Calculated properties

Formula  Case  Theory  Remark  Result
α-cristobalite SiO2(101) with 4.9 single silanols per nm²  reaction Ge-O-H* + SiMe3(NMe2) → Ge-O-SiMe3* + HNMe2 (next cycle's ligand exchange; following O-H* + GeCl4 → O-GeCl3* + HCl and then O-GeCl3* + H2O → O-GeCl2(OH)* + HCl and then O-GeCl2(OH)* + H2O → O-GeCl(OH)2* + HCl and then O-GeCl(OH)2* + H2O → O-Ge(OH)3* + HCl; the grafted Ge is bonded to one O of the surface), 1.63 nm² cell  HSE06-D3(BJ)//r2SCAN+rVV10 with a ωB97M-V cluster correction  r2SCAN+rVV10 missed its lab check on barriers  intrinsic activation energy (adsorbed state to transition state) 0.62 eV; TS energy relative to isolated reactants -0.38 eV; Ea,rev (from adsorbed products) 0.99 eV
Ge(111) with every top Ge atom bearing a single H  etch step (*Ge)GeH2F + H(g) → *Ge• + GeH3F(g) (H• breaking the last Ge-Ge back bond), 1.25 nm² cell  r2SCAN+rVV10  this method missed its lab check on barriers; semilocal DFT tends to lower or remove radicals' barriers  barrier height measured from the adsorbed state 0.04 eV; transition state energy with respect to the separated reactants 0.00 eV; Ea,rev (from the adsorbed products) 1.25 eV; overall barrier including desorption (largest rise from any state to a later one) 0.24 eV